First-principles data

Ag5Au4Pd (space group P4/mmm) by OFR2 -> density of states within about 0.4 eV of the Fermi energy 0.332 states/eV per atom
Pt6Zn2PbSb3 (space group Pm) by r2SCAN -> atomic volume 19.5 Å3/atom
L21 GaCo2Ta, (110) surface plane, 6.2 Å thin film by r2SCAN (remark: doubtful: it includes the strain energy of another functional's geometry) -> surface energy per unit area 2.57 J/m2
La2Pd2Cu (space group Immm), (100) surface, 6.8 Å film by HSE06 -> density of states within about 0.2 eV of the Fermi energy 0.694 states/eV per atom
Ag2In3 (space group C2/m), (100) surface, 9.0 Å film by TM (remark: doubtful: it includes the strain energy of another functional's geometry) -> surface energy per unit area 0.66 J/m2
VZrHfS6 (space group P312) by LDA -> density of states within about 0.2 eV of the Fermi energy 0.544 states/eV per atom, near-EF spin polarization 95.28 %, max. atomic spin moment ms 0.945 μB
WGe2 (space group I4/mmm), Pt substituting for W, 1 in 9 by r2SCAN -> energy of substitution 0.97 eV
CuCo2Ru (space group P4/mmm) by PBEsol -> density of states within about 0.4 eV of the Fermi energy 1.216 states/eV per atom, near-EF spin polarization -29.78 %, max. atomic spin moment ms 1.691 μB
AlMo (space group P4/nmm), (100) surface plane, 9.6 Å thin film by HSE06 -> calculated band gap Eg 0.00 eV
Ag4Al5 (space group C2/m) by PBEsol -> density of states within about 0.4 eV of the Fermi energy 0.324 states/eV per atom
Fe3Sn (space group P63/mmc), (10-10) surface, 4.6 Å film by PBEsol+SOC -> surface energy per unit area 1.37 J/m2
Ir2Ca3Si4 (space group C2/m) by r2SCAN -> a-axis lattice constant 11.07 Å, b-axis length 4.144 Å, c lattice constant 8.017 Å